Computed values

## ferroelectric orthorhombic HfO2, complex of F substituting for O and C substituting for O, 0 charge state, spin-1/2, at O sites with 3 and 4 Hf neighbors at average distances of 2.10 and 2.18 Å respectively, near-C1 symmetry
r²SCAN on HSE06 geometries results
remark: this charge is never the stable one; the electron may be partly the host's own
N↑ − N↓ summed over all C atoms: 0.67 electrons
N↑ − N↓ summed over all F atoms: 0.00 electrons
N↑ − N↓ summed over all Hf atoms: 0.12 electrons
N↑ − N↓ summed over all O atoms: 0.21 electrons

## 4H-SiC, complex of a vacancy on the Si sublattice and S substituting for C, 4H polytype, C(h) and Si(k) sites, q = -1, S = 1/2, ~C1
r²SCAN on HSE06 geometries results
N↑ − N↓ summed over all C atoms: 0.93 electrons
N↑ − N↓ summed over all S atoms: 0.02 electrons
N↑ − N↓ summed over all Si atoms: 0.05 electrons

## cubic diamond (C), substitutional Mn, +1 charge state, spin-1, near-C_3v symmetry
PBEsol on HSE06 geometries results
N↑ − N↓ summed over all C atoms: 0.06 electrons
N↑ − N↓ summed over all Mn atoms: 1.94 electrons

## indium phosphide (InP), complex of P on the In site and C substituting for P, charge state 0, total spin 1/2, point group approx. Cs
PBEsol on HSE06 geometries results
N↑ − N↓ summed over all C atoms: 0.05 electrons
N↑ − N↓ summed over all In atoms: 0.23 electrons
N↑ − N↓ summed over all P atoms: 0.72 electrons